When an N vacancy near the interface of SiO2 on Si3N4 (3.6 Å into the amorphous Si3N4 from interface 2, at a site bonded to 3 Si) is calculated with HSE06 (remark: one site in one model; not converged with the cell's size; this method missed its lab check), the transition level above valence band of amorphous Si3N4 (+1/0) is 1.62 eV, the transition level below conduction band of amorphous Si3N4 (+1/0) is 2.83 eV, the transition level above valence band of amorphous SiO2 (+1/0) is 3.95 eV and the transition level below conduction band of amorphous SiO2 (+1/0) is 3.52 eV.